First-principles data

hexagonal Ni-In compound Ni3In in No. 194, Bi-on-Ni substitution, 1 out of 18 | DFT-HSE06 (remark: doubtful: the average over energy may be far from the value at the Fermi level itself, and can even change the other way) | density of states N(E) averaged over approximately E_F ± 0.4 eV: 0.327 states/eV per atom
orthorhombic Nb-V-W-Mo compound NbV2W3Mo6(010) slab in No. 65, film thickness 9.4 Å | DFT-PBEsol | γ_surf: 3.8 J/m²
CuPbF6 in P-1, Ga substituting for Cu, 1 in 4 | PBEsol+U | M_tot per cell: 2.074 μ_B | max. atomic spin moment m_s: 0.779 μ_B
triclinic ordered K0.5Rb0.5SeO4F in No. 1 | DFT-PBEsol | average distance d_avg from K to the 9 nearest atoms: 2.966 Å
monoclinic Au-Ag-Zn compound Au2Ag3Zn6(100) slab in No. 12, film thickness 6.2 Å | SevenNet-l3i5 (machine-learned potential) | γ_surf: 0.6 J/m²
hexagonal Sc-Ni-Al compound ScNi2Al3 in No. 194 | DFT-PBEsol | density of states N(E) averaged over approximately E_F ± 0.4 eV: 0.419 states/eV per atom
Ag2BiO3 in Pnn2 | DFT (LDA) (remark: doubtful: it includes the strain energy of another functional's geometry) | enthalpy of formation: -0.7 eV/atom
ZrNi4P2 in P42/mnm, Hf substituting for Zr, 1 in 4 | DFT-PBEsol | substitutional energy: 0.3 eV
tetragonal neodymium titanium germanide (NdTiGe) in No. 129, (001) surface plane, film thickness 7.8 Å | DFT-r2SCAN | γ_surf: 0.6 J/m²
monoclinic lanthanum yttrium sulfide (LaY3S6) in No. 11, (010) surface plane, film thickness 7.9 Å | SG4 | electron affinity (EA): 3.5 eV
hexagonal manganese monogermanide(10-10) slab in No. 191, film thickness 15.9 Å | HISS (remark: doubtful: it includes the strain energy of another functional's geometry) | γ_surf: 0.5 J/m²
tetragonal sodium silver indium telluride (NaAgIn2Te4) in No. 121, Hg-on-In substitution, 1 out of 8 | PET-MAD-S 1.6+D3(BJ) (machine-learned potential) | substitutional energy: 1.2 eV
trigonal Y-Ni-Au-In compound Y3Ni2AuIn3 in No. 157 | DFT-PBEsol | density of states N(E) averaged over approximately E_F ± 0.4 eV: 0.607 states/eV per atom
tetragonal indium bismuthide in No. 129, Mn-on-In substitution, 1 out of 16 | BLYP (remark: doubtful) | density of states N(E) averaged over approximately E_F ± 0.4 eV: 0.418 states/eV per atom
tetragonal Co-Pt-Ni compound Co2PtNi2(110) slab in No. 139, film thickness 5.5 Å | HSE03 (remark: doubtful: the run may have ended in a false, metastable or unconverged electronic or spin state) | density of states N(E) averaged over approximately E_F ± 0.2 eV: 0.273 states/eV per atom | spin polarization ratio near the Fermi energy: 2.56 % | max. atomic spin moment m_s: 2.228 μ_B
Y3PSe2, thin film exposing the (10-10) face, t_film ≈ 14 Å, surface ∥ parent {211}_cubic, outermost Y → In | HISS | WF: 4.1 eV
orthorhombic sodium palladium sulfide (Na2PdS2) in No. 36, Ca-on-Na substitution (7-fold site), 1 out of 12 | DFT-HSE06 | computed largest E_g near the Fermi energy: 1.883 eV | computed energy gap between occupied and unoccupied states: 0.000 eV
quadruple perovskite NaCu3V4O12 | DFT-HSE06 | density of states N(E) averaged over approximately E_F ± 0.4 eV: 0.201 states/eV per atom
monoclinic Ta-Mo compound TaMo3(100) slab in No. 12, film thickness 7.9 Å | DFT-r2SCAN | γ_surf: 3.6 J/m²
monoclinic gallium aluminum arsenide (Ga3Al4As7) in No. 8, neutral missing As atom (site 6 of 7), 28-atom supercell | PBEsol+D3(BJ) (remark: doubtful) | M_tot per cell: 0.460 μ_B | max. atomic spin moment m_s: 0.049 μ_B
monoclinic Bi3TeSe3 in No. 11, Sb-on-Bi substitution (next to 4 Se and 2 Te), 1 out of 12 | PET-OMat-S (machine-learned potential) | substitutional energy: 0.2 eV
cubic Cr-Ni compound Cr3Ni in No. 223, Pt-on-Ni substitution, 1 out of 8 | DFT-r2SCAN | a: 4.483 Å | ⟨d⟩ from the doped site to its 12 NNs: 2.578 Å | change in average atomic volume: 1.635 %
Cr2Nb2C3Si in P3m1, Sn substituting for Si (12-fold site), 16.7% Sn | mBEEF | density of states N(E) averaged over approximately E_F ± 0.4 eV: 0.408 states/eV per atom | spin polarization ratio near the Fermi energy: 19.86 % | M_tot per cell: 26.58 μ_B | max. atomic spin moment m_s: 2.452 μ_B
orthorhombic Nb-Rh compound NbRh5(100) slab in No. 65, film thickness 7.7 Å | DFT-HSE06 | computed band gap: 0.0 eV
SnGe3 in Pmm2, (110) surface, 3.5 Å film, hydrogen-capped | DFT-r2SCAN | nucleus-to-nucleus film thickness excluding hydrogen atoms: 2.196 Å | d_min (non-H atoms only): 2.421 Å
tetragonal NpCuPO in No. 129, Lu-on-Np substitution, 1 out of 8 | DFT-HSE06 | M_tot per cell: 21.09 μ_B | max. atomic spin moment m_s: 2.677 μ_B
tetragonal Gd-Zn-Sn compound GdZnSn2 in No. 129 | DFT-PBEsol | magnetic moment: 1.8 Bohr magnetons per atom
orthorhombic RhAsTe in No. 29 | BEEF-vdW (remark: doubtful: it includes the strain energy of another functional's geometry) | enthalpy of formation: -0.4 eV/atom
orthorhombic ordered In0.5Ga0.5Se in No. 51, Pb-on-In substitution, 1 out of 8 | HSE06+D3(BJ) (remark: doubtful) | M_tot per cell: 0.500 μ_B | max. atomic spin moment m_s: 0.068 μ_B
monoclinic ordered In0.4Ga0.4Al0.2P0.8Sb0.2 in No. 6 | PBEsol+D3(BJ) (remark: doubtful: it includes the strain energy of another functional's geometry) | mixing enthalpy with respect to R3m In4AlP4Sb and R3m Ga4AlP4Sb: 7.719 meV/atom
orthorhombic InGa2P2Sb(100) slab in No. 44, film thickness 8.1 Å | HSEsol (remark: doubtful: it includes the strain energy of another functional's geometry) | γ_surf: 0.6 J/m²
monoclinic zinc tantalum nitride (Zn2TaN3) in No. 12 | DFT-r2SCAN | enthalpy of formation: -0.5 eV/atom